an O vacancy with added Cl near the interface of amorphous HfO2 on monolayer MoS2, 1.1 Å into the amorphous HfO2 from interface 1 | HSE06+D3(BJ) (remark: one site in one model; shallow levels aren't counted) | stable net charge for a Fermi energy anywhere between the band edges of the MoS2 monolayer 1 e